{"compound": "TiSi₂ (titanium disilicide)", "space_group": "Cmcm", "system": "suspended (001)-oriented film, 1.07 nm in thickness,, 6 atomic layers", "method": "RPBE on rescaled r2SCAN geometries", "remark": "not checked against measurements", "energy per atom relative to the bulk crystal at 0 K [eV/atom]": 0.239, "excess energy per unit nominal surface area at 0 K [J/m²]": 1.42}
{"compound": "gas-phase protolysis Hf(N(CH3)2)3Cp + HCl → Hf(N(CH3)2)2CpCl + HN(CH3)2", "method": "ωB97X-D3(BJ)", "d(Hf–Cl) of the new bond in the first product [Å]": 2.41, "Hf–Cl Mayer bond order in the first product (new bond)": 1.01, "Hirshfeld stockholder charge on the first product's hafnium atom [e]": 0.58, "length of the new hydrogen–nitrogen bond in the second reaction product [Å]": 1.01, "Mayer bond order of the new H-N bond in the second product": 0.98}
{"compound": "a-In-Zn-O (cation ratio In:Zn = 2:1)", "system": "O atom (of a hydroxyl; neighbours In at 2.21 Å (which has 5 O), In at 2.25 Å (6 O), In at 2.45 Å (6 O); H at 0.975 Å; 0.98 Å from the defect) at interstitial H (charge +1; as a hydroxyl; nearest metals In at 2.6 Å, In at 2.6 Å, In at 2.6 Å, In at 2.7 Å and Zn at 2.8 Å)", "method": "r2SCAN with a full core hole", "remark": "such values missed their lab check; a learned potential made the glass; includes a lasting rearrangement of the glass", "O K-edge absorption onset shift relative to the same atom without the defect [eV]": 2.00, "shift of the intensity-weighted mean energy of the O K-edge absorption vs. the same atom with the defect absent [eV]": 0.69}
{"compound": "[AsO₂(C₆H₄O₂)]³⁻ anion in water", "system": "trigonal pyramidal, singlet, ligand bound by 1 phenolic O; ligand, in any protonation state: catecholate", "method": "ωB97M-V/SMD//B3LYP-D4 with 12 explicit outer waters", "total IAO charge on the outer water molecules [e]": -1.06}
{"compound": "amorphous Ga-Zn oxide (Ga:Zn = 2:1)", "system": "mean spectrum of 8 random O atoms, defect-free, quenched sample 8, 1 eV broadening, energy scale calibrated to ZnO's measured peak", "method": "r2SCAN with a full core hole", "remark": "such values missed their lab check; a learned potential made the glass", "O K-edge absorption onset at a cross section of 0.25 Mb [eV]": 532.61, "O K-edge absorption centroid position in the 528–548 eV window [eV]": 538.77, "photon energy at the only peak of the oxygen K-edge X-ray absorption spectrum [eV]": 535.0}
{"compound": "α-aluminum oxide", "system": "vacancy–Ga defect pair (v(Al)–Ga(Al)), charge 0, spin 3/2, about C1 symmetry, nucleus: O with 4 Al at 1.86 to 2.07 Å, 4.82 Å from the atom with the most spin", "method": "HSE06 hybrid DFT", "remark": "a state with opposed spins is lower; the ground state is unsure", "isotropic ¹⁷O hyperfine constant A_iso [MHz]": -11.3, "anisotropic part b of the ¹⁷O hyperfine interaction (A∥ = a_iso + 2b) [MHz]": -8.22, "nuclear quadrupole coupling constant of ¹⁷O [MHz]": 3.42, "η_EFG": 0.73, "spin-up minus spin-down electron count in the atom's Voronoi cell [electrons]": 0.141, "local s-channel spin population (PAW-sphere projection) [electrons]": 0.005}
{"compound": "wurtzite aluminum nitride", "space_group": "P6₃mc", "system": "Zn–Ge defect pair (Zn(Al)–Ge(Al)), charge 0, atom: Ge with 4 N at 1.83 to 1.89 Å, part of the defect", "method": "HSE06 ΔSCF on r2SCAN geometries", "remark": "such values missed their lab check", "Ge 2p binding energy minus that of germanium substituting for aluminum in charge state +1 [eV]": -0.63}
{"compound": "ordered Ga₀.₇₅Al₀.₂₅P", "space_group": "P4̄3m", "system": "In substituting for Ga, an ordered alloy, with the pure elements as reservoirs", "method": "HSE06 hybrid DFT", "remark": "not checked against measurements", "ΔHf (EF = E_VBM + Eg/2) [eV]": 0.57, "favoured charge state with the Fermi energy at the middle of the band gap [e]": 0.00, "formation energy (charge 0, Fermi level at VBM) [eV]": 0.57}